Computed values

## FeCoB [Fmmm, #69]
DFT (PBEsol) results
ħω_p (majority spin): 3.6 eV
N(E_F) for majority spin: 0.31 per eV per atom
λ_ep for majority-spin carriers: 0.24
majority-spin transport electron-phonon coupling constant: 0.24
minority-spin plasma energy: 2.1 eV
Fermi-level DOS of minority-spin electrons: 0.39 per eV per atom